Calculated properties

| Crystal | System | Theory | Remark | Result |
|---|---|---|---|---|
| N DB with three Ga back bonds near the Al2O3/(0001) GaN interface | 1.0 Å into the GaN from interface 2, the N face, (000-1), of GaN against Al2O3, total charge 0, reaction: N• + H2 → N-H + H | LC-ωPBE | one path at one site in one model; not checked against measurements | reverse energy barrier 0.65 eV |
| N vacancy near the interface of Si3N4 on the polar faces of GaN | 3.4 Å into the amorphous Si3N4 from interface 1, the Ga face, (0001), of GaN against Si3N4, total charge +2, reaction: H in the N vacancy → the vacancy + H on a nearby anion | DFT (r2SCAN) | one path at one site in one model; not checked against measurements | reverse energy barrier 1.78 eV |
| a Si dangling bond (backed by three Si) near the interface of Al2O3 on Si(001) | 0.5 Å into the Si from interface 2, the lower (001) face of Si against Al2O3, total charge 0, reaction: Si• + HF → Si-F + H | DFT (r2SCAN) | one path at one site in one model; the released atom ends up bonded, not free; an end point may not be fully relaxed; more than one step, with one saddle converged; the path dips below its end; the products have a lower arrangement; not checked against measurements | reverse energy barrier 0.48 eV |
| otherwise hydrogen-covered silicon (001)-(2×1) surface | reaction SiCl3* + H* → SiCl2* + HCl(g) (elimination from an adsorbed fragment; the group's Cl leaves with the other site's H) at neighbouring atoms of two dimers in one row (Si-SiCl3 and Si-H), cell cross-section 2.36 nm² parallel to the surface | RPBE//r²SCAN+rVV10 | not checked against measurements; a lower path may exist; the path's product lies well above the lowest | reverse activation barrier measured from the adsorbed final state -0.04 eV; overall activation energy, largest rise from any state to a later one, with desorption included 3.08 eV |
| Nb(110) with 3.3 F per nm² on its terrace | etch step *NbF3 + *F → NbF4(g) (the Nb is an adatom, and takes F from the terrace), 1.23 nm² cell | RPBE//r²SCAN+rVV10 | not checked against measurements; a higher saddle may lie on the way; the product is barely a minimum | reverse reaction barrier with the products still adsorbed 0.00 eV |
| Si dangling bond back-bonded to two Si and one O near the SiO2/Si(001) interface | 1.2 Å into the Si from interface 1, total charge 0, reaction: Si• + NH3 → Si-NH2 + H | r²SCAN+rVV10 | one path at one site in one model; the released atom ends up bonded, not free; an end point may not be fully relaxed; more than one step, with one saddle converged; the path dips below its end; not checked against measurements | reverse energy barrier 0.59 eV |
| Ge2Si≡Si• center near the interface of HfO2/SiO2 with Si0.75Ge0.25(001) coherently strained to Si | 0.6 Å into the Si0.75Ge0.25 from interface 4, the lower (001) face of Si0.75Ge0.25 against SiO2, total charge 0, reaction: Si-H + NH3 → Si-NH2 + H2 | DFT (r2SCAN) | one path at one site in one model; the bonds that change differ from those named; an end point may not be fully relaxed; more than one step, with one saddle converged; the path dips below its end; not checked against measurements | reverse energy barrier 0.94 eV |
| a-Si3N4 with 4.3 NH2/nm² and 4.3 NH/nm² | etch step (*N)3Si(NH2) + HF(g) → (*N)2SiF(NH2) + *NH (HF breaking the Si-N back bond), Si center with Si-N distances of 1.72, 1.75, 1.77 and 1.77 Å before reaction, 1.77 Å bond cleaved, 1.16 nm² simulation cell | HSE06-D3(BJ)//r²SCAN+rVV10 | r2SCAN+rVV10 missed its lab check on barriers; a higher saddle may lie on the way; its edge-sharing tetrahedra may be unusually reactive; one patch of a glass that a learned potential made; one site of one small amorphous model; the saddle covers only a later part of the step; the saddle covers only part of the step; the surface is metastable, as it has a lower form | reverse activation barrier 2.10 eV |
| α-cristobalite SiO2(101) with 4.9 single silanols per nm² | reaction O-SiH(NMe2)2* + O3 → O-SiH(NMe2)(NMeCH2-OOOH)* (oxidant's insertion; following O-H* + SiH(NMe2)3 → O-SiH(NMe2)2* + HNMe2; the grafted Si is bonded to one O of the surface), 1.63 nm² cell | HSE06-D3(BJ)//r²SCAN+rVV10 with a CCSD(T) cluster correction | not checked against measurements; a higher saddle may lie on the way; one determinant describes ozone poorly; the saddle covers only a later part of the step; the saddle may be that of another motion | barrier for the reverse reaction 0.97 eV |
| bare Ru(0001) surface | reaction WCl4* → WCl3* + Cl* (further dissociation; following WCl5 → WCl4* + Cl*; the grafted W is bonded to four Ru of the surface), cell cross-section 1.01 nm² parallel to the surface | r²SCAN+rVV10 | not checked against measurements | barrier for the reverse reaction 0.21 eV |
| (10-10)-oriented GaN with one Ga–OH bond per surface Ga and one N–H bond per surface N | etch step *Ga + *OH + HBr(g) → *Ga-Br + H2O(g) (HBr turning OH into H2O), computational cell spanning 0.99 nm² in the surface plane | HSE06-D3(BJ)//r²SCAN+rVV10 | not checked against measurements; a higher saddle may lie on the way; the saddle covers only a later part of the step; the saddle covers only part of the step | E(TS) − E(adsorbed products) 0.70 eV |
| GaAs(110), with one OH on each top Ga and one H on each top As | etch step *Ga + *AsH2 + HCl(g) → *Ga-Cl + AsH3(g) (HCl turning AsH2 into AsH3; once the site has reacted with 1 HCl), simulation cell with a 1.35 nm² cross-section parallel to the surface | ωB97M-V//r²SCAN+rVV10 | not checked against measurements; a barrierless path may exist; a higher saddle may lie on the way; a lower path may exist; a surface atom is also pulled from its site; the saddle covers only a later part of the step; the saddle covers only part of the step; the surface is metastable, as it has a lower form | reverse reaction barrier with the products still adsorbed 0.26 eV |